First-principles data

Formula, Case, Functional, Remark, Result
N solute at the (11-23)[1-100] symmetrical tilt grain boundary in hcp Ru, one segregated atom for every 0.83 nm² of boundary, r2SCAN meta-GGA, not checked against measurements; the host has moments that may be an artifact, free-surface segregation energy from an interstitial site in bulk Ru (negative if bound) (solute at its most stable site on either fracture surface) -2.93 eV
N at the coincidence interface of Ru(0001) with N-terminated TiN(111), "solute coverage 1 atom per 1.01 nm², 16:13 coincidence cell, 13.9° rotation, TiN strained 0.3% and 0.3%", r2SCAN meta-GGA, "not checked against measurements; an idealized interface, with no sites tried inside the TiN", free-surface segregation energy from an interstitial site in bulk Ru (negative if bound) (solute on the TiN fracture surface) -1.10 eV